Simulation summary

## Cd3Zn3S2Te4 in Pm
Stillinger-Weber (force field) results
G_Hill: 24.35 GPa
polycrystalline Young's modulus (Hill): 64.05 GPa
maximum zone-centre phonon frequency ω_max of the modelled cell: 410.6 cm-1
ν_VRH: 0.315
polycrystalline longitudinal sound velocity: 4.042 km/s
v_t (polycrystal): 2.101 km/s

## (101) La2Ni2Ag surface in P4/mbm, film thickness 11.8 Å
DFT-HSE06 results
work function: 2.70 eV

## Al8AsSb7 in P3m1
DD-r²SCANH results
calculated widest gap in the density of states around E_F: 1.120 eV
calculated highest occupied to lowest unoccupied eigenvalue gap: 1.120 eV

## (100) RhAg2F8 surface in C2/m, film thickness 4.8 Å
DFT-r2SCAN results
net magnetization: 0.27 Bohr magnetons per atom

## FePtPd2Ni4 in Pmmm, substitutional Au impurity at the Ni site (next to 4 Ni, 4 Pd and 4 Pt), on 1 of 16 sublattice sites
DFT (LDA) results
DOS within ~0.4 eV of E_F: 1.209 states/eV per atom
degree of spin polarisation around E_F: -40.15 %
net spin magnetic moment per cell: 24.49 μ_B
highest spin moment of any atom: 2.988 μ_B

## Co2AgAl in P-6m2
DFT (LDA) results
DOS within ~0.2 eV of E_F: 1.294 states/eV per atom
Fermi velocity averaged over the Fermi surface: 2.023 10⁵ m/s
degree of spin polarisation around E_F: -64.98 %
highest spin moment of any atom: 1.293 μ_B

## LaCo2SiP in I4mm, substitutional B impurity at the P site, on 1 of 5 sublattice sites
PBEsol+DMFT results
largest persistent d-electron local moment in the paramagnet: 0.243 μ_B
largest equal-time local magnetic moment of any d shell: 1.399 μ_B

## Zr3Ta5C8 in Cm, neutral C vacancy (site 6 of 8), 48-atom cell, from the pure elements
DFT-HSE06 results
remark: doubtful: it includes the strain energy of another functional's geometry
formation energy E_f: 0.68 eV

## ordered In0.4Al0.6P0.2As0.8 in R3m, substitutional Ga impurity at the In site (site 2 of 2), on 1 of 8 sublattice sites
DFT-HSE06 results
calculated widest gap in the density of states around E_F: 1.476 eV
calculated highest occupied to lowest unoccupied eigenvalue gap: 1.476 eV

## low cristobalite (silica), neutral missing Si atom, simulation box of 24 atoms
GW (G0W0@r²SCAN) results
calculated highest occupied to lowest unoccupied eigenvalue gap: 3.208 eV

## TiTaMo3 in Fmm2
vdW-DF results
DOS within ~0.2 eV of E_F: 0.936 states/eV per atom

## CdZn3S2Te2 in P3m1, neutral S vacancy (next to 3 Cd and 1 Zn), 32-atom cell, from the pure elements
DFT-r2SCAN results
formation energy E_f: 3.44 eV